DFT results

| Compound | Case | Method | Remark | Distance between the attacked Zn and the leaving O [angstrom] | d(Zn–F) between the attacked atom and the F from the molecule [angstrom] | F–H distance (F from the molecule, H the transferred atom) [angstrom] | d(O_leaving–H_transferred) [angstrom] |
|---|---|---|---|---|---|---|---|
| amorphous phase of Zn2SiO4 | reaction Zn-O + HF → Zn-F + H-O of one molecule with one Zn-O bond, initial state, molecule next to a typical 2.05 Å bond, attacked Zn [4 O], leaving O [1 Si, 2 Zn, 104° and 116° to the bond] | r2SCAN+rVV10 | a learned potential made the glass | 2.04 | 3.30 | 0.99 | 3.41 |